Formula	Space group	System	Theory	Remark	Result
the reaction CH3C(C)CHCCH3* + O* → CH3C(C)CHCCH2* + OH* on Ru(0001)	-	-	rev-vdW-DF2	not checked against measurements	ΔE$_{rxn}$ (species adsorbed separately) 0.45 eV
isolated slab with 2 metal-atom layers built from bulk ferroelectric Pca21 HfO$_2$ in the (111) orientation	-	polar axis: c, adsorbates: none	PBEsol on r2SCAN+rVV10 geometries	not checked against measurements; includes the effect of the field from its faces' net charge	slab energy in excess of the bulk crystal divided by the total area of both surfaces 1.284 J/m2; energy above the bulk monoclinic (P21/c) polymorph 959.7 meV per cation
(101)-oriented α-cristobalite SiO$_2$ with a single-silanol surface concentration of 4.9 × 10¹⁴ cm⁻²	-	Br atom (bonded to Zr; one of 4 alike) of intact adsorbed ZrBr4, 0.61 nm⁻² coverage	HSE06 ΔSCF on r2SCAN+rVV10 geometries	its lab check passed, but had no case like this	binding energy E$_b$ of the bromine 3d5/2 level with respect to the vacuum level of the surface without adsorbates (calibrated to one measured line) 74.64 eV
oxygen interstitial in a-InGaZnO$_4$	-	incorporated as peroxide when the defect charge is 0, one O forming bonds of 1.95 and 2.16 Å to Ga, the other of 1.99 Å to Zn and 2.03 Å to Ga	HISS	a learned potential made the glass; not checked against measurements, and a related check on crystals missed; one site in one model; includes a lasting rearrangement of the glass	transition level (0/2-) below E$_c$ 0.83 eV; transition level (0/2-) above E$_v$ 2.72 eV
Ge	Fd-3m	1/6[11-2](111) slip, glide set, on the plane adjacent to a pre-existing intrinsic stacking fault, as in twinning	LDA on r2SCAN geometries	not checked against measurements	unstable stacking fault energy γ$_{usf}$ relative to the perfect crystal, relaxed only along the fault normal 1569 mJ/m²; generalized stacking fault energy (GSFE) at the end of the slip path, referenced to the perfect crystal, relaxed only normal to the fault plane 65.0 mJ/m²
reaction Ni(dmap)2* → Ni(CH3N(CH2)CH2CH(CH3)O)(dmap)* + H* on Ni-terminated δ-Ni2Si(100) (axes b < a < c)	-	dmap: 1-dimethylamino-2-propoxide	rev-vdW-DF2	this method puts whole depositions too far uphill	ΔE$_{rxn}$ (species adsorbed separately) -0.54 eV
clean Si(001)-2x1, one Sn in the nearest non-bonded like site of the top layer	-	reaction SiH4(g) → SiH3* + H* (dissociative adsorption) at the two atoms of one dimer (bare Si and bare Si), 2.36 nm² surface cell	transition-state theory on rev-vdW-DF2//r2SCAN+rVV10	r2SCAN+rVV10 missed its lab check on barriers	log10 of the rate constant in s⁻¹ from the adsorbed state at 800 °C 10.5
O vacancy in a stack of monoclinic HfO$_2$(001) sandwiched between TiN(111) electrodes	-	2.1 Å from the outermost electrode layer at interface 1, site with 2 Hf + 1 Ti nearest neighbours, areal density 6.3×10¹³ cm⁻²	hybrid DFT (HSE06)	one site in one model; far spins add noise; not checked against measurements	formation energy with the electron reservoir at the electrode Fermi level and O$_2$ molecules as the atomic reservoir 5.67 eV; ΔE$_{scav}$ for this O taking an inner N site of the electrode, with the N displaced towards or into the interface, negative if favorable 5.86 eV; scavenging energy for moving this site's O into an existing N vacancy in the electrode (negative = favourable) 1.35 eV; energy cost of taking O from this site to the nearer interface (negative = energy gain) 0.61 eV
calcium- and germanium-codoped wurtzite AlN, with 12.5% and 12.5% of cation sites occupied, respectively	-	fully relaxed Al$_{36}$Ca$_6$Ge$_6$N$_{48}$ supercell, one special quasi-random structure	r2SCAN+rVV10	-	mean Z*$_⊥$(N), perpendicular to c -2.58 e; Z*$_{33}$(N), mean, with axis 3 along c -2.68 e
amorphous mixed oxide of indium, gallium and zinc in the atomic proportions 3:2:1	-	In atom (neighbours O at 2.08, 2.09, 2.12, 2.16 and 2.17 Å; nearest metal In at 3.28 Å; 4.8 Å from the defect) at an O vacancy (charge +1; the missing O was bonded to 3 In; nearest metals In at 2.1 Å, In at 2.4 Å, In at 3.2 Å, In at 3.3 Å and Ga at 3.5 Å)	HSE06 on r2SCAN geometries	not checked against measurements; a learned potential made the glass; it may ionize in a larger cell; this method's Ga and In couplings were 30 to 70% too small in two measured radicals; the isotropic part lacks core polarization; this form is never the stable one in HSE06	isotropic ¹¹⁵In HFCC 305 MHz; weakest principal hyperfine coupling to the indium-115 nucleus 302 MHz; second-strongest principal hyperfine coupling to the indium-115 nucleus 302 MHz; largest-magnitude principal value of the ¹¹⁵In hyperfine tensor 312 MHz
amorphous In-Ga-Zn oxide (In:Ga:Zn = 2:1:1)	-	H atom (neighbours Zn at 1.63 Å (which has 3 O), In at 2.09 Å (5 O); nearest O at 2.24 and 2.50 Å; H at 1.94 Å) with the most spin in its sphere at an O vacancy holding two H (charge +1; as two H on metals; the missing O was bonded to 1 In, 1 Ga and 1 Zn; nearest metals Zn at 1.7 Å, Ga at 2.0 Å, In at 2.3 Å, Ga at 2.8 Å and Zn at 3.6 Å)	HSE06 on r2SCAN geometries	a learned potential made the glass; the structure isn't a minimum in HSE06; this form is never the stable one in HSE06	N$_s$↑ − N$_s$↓ in the atom's PAW sphere 0.184 electrons
Ir	Fm-3m	cleavage through a sheet of interstitial H in the (111) plane, 3.91 H per nm² or 1 per 4 primitive cells of the plane, neutral cell, cut between atomic planes 2.22 Å apart, with H on the relaxed surface after cleaving	DFT (r2SCAN)	-	H Bader charge -0.06 e; minimum H-Ir distance 1.585 angstrom; z(H) − z(topmost host atom) 1.58 angstrom
Ru-Al compound RuAl	Pm-3m	Cu substituting for Ru at the (110) antiphase boundary, shift vector 1/2[1-11], laterally offset from the ideal fault structure	DFT (r2SCAN)	-	d$_{NN}$(Cu), site closest to fault plane 2.591 angstrom; distance between Cu and its closest neighboring atom, far from the fault 2.636 angstrom; relaxation volume far from the fault -0.7 Å3
elementary step TiF$_3$* → TiF$_2$* + F* over the silicon-terminated (021) facet of C49-phase TiSi$_2$ (axis convention a < c < b)	-	-	RPBE//rev-vdW-DF2	this method puts whole depositions too far uphill; the surface itself rearranges	ΔE$_{rxn}$ (species adsorbed separately) 0.12 eV
C	Fd-3m	Al$_{\mathrm{i}}$ migration, path: the lowest for long-range travel, charge +3	DFT-PBEsol	-	barrier height for migration 1.80 eV
isolated system of one neutral sulfur atom and one neutral zinc atom	-	pair energy minus the sum of the isolated-atom energies, lowest state found	scalar-relativistic r2SCAN	not checked against measurements	pair interaction energy at an interatomic distance of 0.5 Å 931.9 eV; pair interaction energy at an interatomic distance of 0.6 Å 520.5 eV; pair interaction energy at an interatomic distance of 0.7 Å 287.8 eV; pair interaction energy at an interatomic distance of 0.8 Å 166.0 eV; pair interaction energy at an interatomic distance of 0.9 Å 100.6 eV; pair interaction energy at an interatomic distance of 1 Å 63.16 eV